Simulation summary

CsAgBiCl6 (space group C2, no. 5), (1 0 0) surface, 3.6 Å slab
functional: PBEsol
remark: doubtful: the average over energy may be far from the value at the Fermi level itself, and can even change the other way
density of states N(E) averaged over approximately EF ± 0.2 eV: 0.626 states/eV per atom

CoPt5 (space group P-62m, no. 189), (10-10) surface, 4.1 Å slab
functional: PBEsol
density of states N(E) averaged over approximately EF ± 0.2 eV: 1.708 states/eV per atom
spin polarization P close to the Fermi level: -29.79 %
maximum spin magnetic moment on a single atom: 2.076 μB